First-principles data

When one Si atom on a free-standing trigonal prismatic (1H) WS2 monolayer with one top-plane S atom removed (transition-state structure for through-plane transport) is calculated with HSE06-D3(BJ) on r²SCAN+rVV10 geometries (remark: bonds of the sheet break open), the calculated gap between the filled and empty levels at Γ (in a periodic sheet of 80 atoms) is 0.92 eV.
We ran HSE06-D3(BJ) on r²SCAN+rVV10 geometries on one NH3 molecule on a free-standing h-BN sheet one atomic layer thick with a hole made by removing 16 atoms in four pyrene-fused rings, its 10 edge atoms each bearing a single H (transition state for passage through the defect, whose two faces differ after relaxation, one taken as the upper) and found that its calculated gap between the filled and empty levels at Γ (in a periodic sheet of 122 atoms) is 5.64 eV.